When O-doped Σ5 (310)[001] symmetric tilt grain boundary of bcc W (one segregated atom for every 0.79 nm² of boundary) is calculated with r2SCAN (remark: not checked against measurements), the segregation energy of the interstitial solute to the free surface, referenced to an interstitial site in bulk W, most favourable site on either fracture surface (negative favours segregation) is -5.55 eV.